Calculated properties

We ran r2SCAN+SOC on niobium monophosphide in P-6m2 and found that its density of states at the Fermi level is 0.185 states/eV per atom and its mean Fermi velocity is 3.754 10⁵ m/s.

When ordered AlAs0.75P0.25 in P-43m is calculated with HSE06 hybrid DFT, the calculated band gap is 2.05 eV.

We ran DFT (PBEsol) on Ag2AuIn in P3m1 (+2.4% (11-20) biaxial strain) (remark: doubtful) and found that its mean Fermi velocity is 9.857 10⁵ m/s.

We ran SCAN on L12 Ir3V and found that its calculated band gap is 0.00 eV.